{"formula": "Ta3B4 on top of β-Ga2O3(-201)", "xc": "r2SCAN", "interface energy E_int [J/m2]": -0.89}
{"formula": "TiRh3 on top of ZnS(001)", "xc": "r2SCAN", "interface energy E_int [J/m2]": 0.48}